Within SevenNet-0 (machine-learned potential), Li2Cu4BiAsO8 (space group P4mm) is found to have a bulk modulus of 57 GPa. MgHg2S2Se (space group I-4m2) was studied in GGA-PBEsol, where its bulk modulus equals 56 GPa. Al2Sc6CN (space group Fm-3m) was studied in PET-OMat-S (machine-learned potential), where its bulk modulus equals 101 GPa. Within PET-OMat-S (machine-learned potential), YSc3InN5 (space group R3m) is found to have a bulk modulus of 178 GPa.